Calculated properties

Ba2CaO3 [P-3m1, no. 164] was studied in r²SCAN, where its E_form equals -2.87 eV/atom.

Within rev-vdW-DF2, TiNb3S8 [P-3m1] is found to have an E_form of -1.26 eV/atom.

Within r²SCAN, Ti6GaN [R-3, no. 148] is found to have an E_form of -0.68 eV/atom.

Within GGA-PBEsol, W3RuS4 [P-1, no. 2] is found to have an E_form of -0.40 eV/atom.

Sc2InAuSe4 [P2/m, no. 10] was studied in LDA, where its E_form equals -0.99 eV/atom.

ZrPd3Te2Se6 [P1, no. 1] was studied in GGA-PBEsol, where its E_form equals -0.51 eV/atom.

Within optB88-vdW, Sc2Pt6B [Fm-3m] is found to have an E_form of -0.96 eV/atom.

Within r²SCAN, Co2RuSi2 [R3m, no. 160] (remark: doubtful: it includes the strain energy of another functional's geometry) is found to have an E_form of -0.27 eV/atom.

InGa3PBi3 [Pmm2, no. 25] was studied in vdW-DF-C09, where its E_form equals 0.03 eV/atom.

Cu2ZrS3 [Cc, no. 9] was studied in r²SCAN (remark: doubtful: it includes the strain energy of another functional's geometry), where its E_form equals -0.95 eV/atom.

Within GGA-PBEsol, Sn3CoNi12 [P4/mmm, no. 123] is found to have an E_form of -0.15 eV/atom.

Within r²SCAN, Au4GeSb3 [Pm-3m, no. 221] is found to have an E_form of 0.03 eV/atom.

Within r²SCAN, TiPt6Sn [P4/mmm] is found to have an E_form of -0.67 eV/atom.

Within MS2, Cd2ZnGe2O7 [P-421m] (remark: doubtful: it includes the strain energy of another functional's geometry) is found to have an E_form of -1.43 eV/atom.

Y2Cu4Pb5 [I4/mmm, no. 139] was studied in HSE, where its E_form equals -0.18 eV/atom.

Sn2GeSSe5 [P3m1, no. 156] was studied in mBEEF (remark: doubtful: it includes the strain energy of another functional's geometry), where its E_form equals -0.20 eV/atom.

Within LDA, Ba2Zn2As2O [I4/mmm, no. 139] (remark: doubtful: it includes the strain energy of another functional's geometry) is found to have an E_form of -1.13 eV/atom.

Within GGA-PBEsol, YIn2AlSb4 [I4/mmm, no. 139] is found to have an E_form of -0.19 eV/atom.

Within GGA-PBEsol, NbRuCo4 [F-43m, no. 216] is found to have an E_form of -0.09 eV/atom.

Within MS2, Ga2BP2As [I-4m2, no. 119] (remark: doubtful: it includes the strain energy of another functional's geometry) is found to have an E_form of -0.19 eV/atom.

Within HSE, Hf4Mo [C2/m] is found to have an E_form of 0.06 eV/atom.

Cd3Zn5S4Se4 [P3m1, no. 156] was studied in LDA (remark: doubtful: it includes the strain energy of another functional's geometry), where its E_form equals -0.64 eV/atom.

Within OFR2, Ti2AlC MAX phase is found to have an E_form of -0.81 eV/atom.

Within HSE, CuSbTe2 [Cmmm] is found to have an E_form of 0.04 eV/atom.

Within GGA-PBEsol, Ba4CuAgSi6 [Fmm2, no. 42] is found to have an E_form of -0.48 eV/atom.

Within MACE-MPA-0 (machine-learned potential), La2Lu2In2O [I4/mmm] is found to have an E_form of -1.18 eV/atom.

Within r²SCAN, C2P2Te3 [Pnma, no. 62] (remark: doubtful: it includes the strain energy of another functional's geometry) is found to have an E_form of 0.85 eV/atom.

Hg4STe3 [P-43m, no. 215] was studied in r²SCAN (remark: doubtful), where its E_form equals -0.17 eV/atom.

Within r²SCAN, Ti3RuCoCu [I4/mmm, no. 139] (I4/mmm order with 80% unlike pairs) (remark: doubtful: it includes the strain energy of another functional's geometry) is found to have an E_form of -0.41 eV/atom.

Within r²SCAN, MgHgS2 [Pmc21] is found to have an E_form of -0.92 eV/atom.

Within rev-vdW-DF2, RbOsOBr4 [C2/m] is found to have an E_form of -1.02 eV/atom.

Within GGA-PBEsol, Mg2FePtO6 [R-3] (remark: doubtful) is found to have an E_form of -1.61 eV/atom.